DFT results

## tetragonal ordered Ba₀.₅Sr₀.₅HfO₃ (I4̄2m, #121)
MACE-MPA-0 (machine-learned potential) results
formation energy: -3.53 eV per atom

## hexagonal Li₉Si₄ (P6₃/mmc, #194)
r²SCAN results
remark: doubtful: it includes the strain energy of another functional's geometry
formation energy: -0.26 eV per atom

## hexagonal VInP₂Cl₂ (P6̄m2, #187)
vdW-DF-cx results
formation energy: -0.55 eV per atom

## TaSiC2 (P63mc)
r²SCAN results
formation energy: -0.01 eV per atom

## monoclinic Ga₅In₂As₂Sb₅ (Cm, #8)
LDA results
remark: doubtful: it includes the strain energy of another functional's geometry
formation energy: -0.14 eV per atom

## tetragonal NiCaAs (I4₁md, #109)
GGA-PBE results
formation energy: -0.82 eV per atom

## NbPO5 (P4/nmm), started as P4/nmm
GGA-PBEsol results
formation energy: -2.56 eV per atom

## Ga2Al3As5 (R3m)
r²SCAN results
formation energy: -0.56 eV per atom

## trigonal Pb₃SiGe₄ (P3m1, #156)
SevenNet-0 (machine-learned potential) results
formation energy: 0.17 eV per atom

## cubic ordered Mg₂Sn₀.₅Si₀.₅O₄ (F4̄3m, #216)
WC results
remark: doubtful: it includes the strain energy of another functional's geometry
formation energy: -2.54 eV per atom

## tetragonal SnMgTe₂ (P4/mmm, #123)
GGA-PBEsol results
formation energy: -0.55 eV per atom

## tetragonal BaK₃Se₂I (P4/mmm, #123)
rev-vdW-DF2 results
formation energy: -1.43 eV per atom